Calculated properties

Bi4Te2Se in R-3m, +1.6% uniaxial strain along [1-100], other dimensions held by PET-OMAD-S+D3(BJ) (machine-learned potential) → lowest optical phonon at the zone centre (negative if imaginary) 34.00 cm⁻¹
WSiC2 in P63mc, +3% uniaxial strain along [11-20], other dimensions held by DFT (PBE) → mean distance to the nearest neighbour 1.955 Å, shortest distance from W to its first shell of neighbours 2.048 Å, longest distance from W to its first shell of neighbours 2.144 Å
ordered Ga$_{0.75}$Al$_{0.25}$As in Cm, -3% equibiaxial strain in (010) by DFT-LDA → lattice constant a 14.33 Å, lattice constant b 4.065 Å, lattice constant c 6.664 Å, density 5.176 g/cm³, mean distance to the nearest neighbour 2.396 Å, shortest distance from Ga to its first shell of neighbours 2.397 Å
AgAuCu$_2$Sn$_4$ in P3m1, using the CoAuCu$_2$Sn$_4$ cell parameters by DFT-LDA → calculated band gap 0.0 eV